clean (0001) surface of β-Si3N4, Si atom (bonded to 4 O, and to N of the surface) of intact adsorbed Si(OEt)4, 0.67 nm⁻² coverage; r2SCAN ΔSCF on r2SCAN+rVV10 geometries (remark: its lab check passed, but had no case like this; the surface is metastable, as it has a lower form; partly dissociated, with a bond stretched by over 18%); E_B(Si 2p3/2) (adsorbate-free surface E_vac = 0, calibrated to one experimental line) 108.63 eV; ΔE_B(Si 2p3/2) relative to the substrate line 1.82 eV; Si 2p3/2 XPS shift due to initial-state effects, measured from the substrate's own peak 1.42 eV; ΔBE_final(Si 2p3/2) vs. substrate peak 0.40 eV
Si(100)-(2×1), with one F on each dimer atom, surface Si atom (bonded to 3 Si, and to Si of the adsorbate; 1.5 Å below the adsorbate-free surface's top heavy atom) beside reacted Si2H6 (split into H4Si (with no bond to the surface) and FH2Si (with F from the slab, on Si)), coverage 0.85 per nm²; HSE06 ΔSCF on r2SCAN+rVV10 geometries (remark: its lab check passed, but had no case like this; other products may be lower); E_B(Si 2p3/2) (adsorbate-free surface E_vac = 0, calibrated to one experimental line) 105.64 eV; ΔE_B(Si 2p3/2) relative to the substrate line -0.08 eV
Si0.5Ge0.5(100)-(2×1), with one Cl on each dimer atom, surface Si atom (bonded to Si and 2 Ge, and to In of the adsorbate; 1.9 Å below the adsorbate-free surface's top heavy atom) beside reacted InMe3 (split into CH3ClIn (with Cl from the slab, on Si) and C2H6 (with no bond to the surface)), coverage 0.82 per nm²; HSE06 ΔSCF on r2SCAN+rVV10 geometries (remark: its lab check passed, but had no case like this; one random arrangement of the alloy; other products may be lower); E_B(Si 2p3/2) (adsorbate-free surface E_vac = 0, calibrated to one experimental line) 105.24 eV; ΔE_B(Si 2p3/2) relative to the substrate line -0.19 eV